Computed values

rhombohedral Cd1 I6 Sn2 (R-3), carriers: holes; HSE06 with spin-orbit coupling where it matters, averaged at 300 K, over all directions; avg. mh* at the HSE06 level 1.25 m₀
orthorhombic In2 N4 Sn1 Zn1 (Pmn21), carriers: holes; HSE06 with spin-orbit coupling where it matters, averaged at 300 K; avg. mh* at the HSE06 level 1.48 m₀
trigonal CdTc2O8 (cadmium pertechnetate) (P-3m1); HSE06 with spin-orbit coupling where it matters, averaged at 300 K, over all directions; avg. mh* at the HSE06 level 3.62 m₀
Mg3As2 (Fdd2), carriers: both; HSE06 with spin-orbit coupling where it matters, averaged at 300 K, over all directions; avg. mh* at the HSE06 level 0.60 m₀
tetragonal O4 Sn2 Ti1 (P42/mbc), carriers: holes; HSE06 with spin-orbit coupling where it matters, averaged at 300 K; avg. mh* at the HSE06 level 1.34 m₀
LiZnInAsP (P3m1); HSE06 with spin-orbit coupling where it matters, averaged at 300 K; avg. mh* at the HSE06 level 0.47 m₀
cubic LiH (lithium hydride) (Fm-3m); HSE06 with spin-orbit coupling where it matters, averaged at 300 K; avg. mh* at the HSE06 level 0.46 m₀
orthorhombic Al1 Li1 N4 W2 (Pnnm), carriers: holes; HSE06 with spin-orbit coupling where it matters, averaged at 300 K, over all directions; avg. mh* at the HSE06 level 0.39 m₀
trigonal As6 Ba3 Cd5 Mg1 (P31m); HSE06 with spin-orbit coupling where it matters, averaged at 300 K, over all directions; avg. mh* at the HSE06 level 0.33 m₀
alpha-germanium telluride (R3m); HSE06 with spin-orbit coupling where it matters, averaged at 300 K; avg. mh* at the HSE06 level 0.22 m₀; vs measured: hole mass = 0.3 m_e (2e+20 carriers per cm³, density-of-states)
orthorhombic Ag1 F3 Pb1 (Pnma), carriers: both; HSE06 with spin-orbit coupling where it matters, averaged at 300 K; avg. mh* at the HSE06 level 1.04 m₀
SnTa2O6 (P-31m); HSE06 with spin-orbit coupling where it matters, averaged at 300 K, over all directions; avg. mh* at the HSE06 level 0.61 m₀
tetragonal TlF (thallium fluoride) (P4/nmm), carriers: holes; HSE06 with spin-orbit coupling where it matters, averaged at 300 K; avg. mh* at the HSE06 level 1.75 m₀
Cs2KTlF6 (Fm-3m); HSE06 with spin-orbit coupling where it matters, averaged at 300 K; avg. mh* at the HSE06 level 3.17 m₀
Ge3SiS8 (Cc); HSE06 with spin-orbit coupling where it matters, averaged at 300 K, over all directions; avg. mh* at the HSE06 level 1.18 m₀
rhombohedral I2 Pb2 Te1 (R-3m); HSE06 with spin-orbit coupling where it matters, averaged at 300 K, over all directions; avg. mh* at the HSE06 level 0.34 m₀